Simulation summary

YHfNi (P4/nmm)
functional: the RPA on the bulk modulus (on r2SCAN's orbitals)
random phase approximation (RPA) bulk modulus B: 95.3 GPa

stannite Cu2ZnSiTe4 (I-42m)
functional: the RPA on the bulk modulus (on r2SCAN's orbitals)
random phase approximation (RPA) bulk modulus B: 55.4 GPa

orthorhombic hafnium indium nitride (Hf3InN) (Cmcm, No. 63)
functional: the RPA on the bulk modulus (on r2SCAN's orbitals)
random phase approximation (RPA) bulk modulus B: 150 GPa

tetragonal Zn2SiSe4 (I-42m, No. 121)
functional: the RPA on the bulk modulus (on r2SCAN's orbitals)
random phase approximation (RPA) bulk modulus B: 43.6 GPa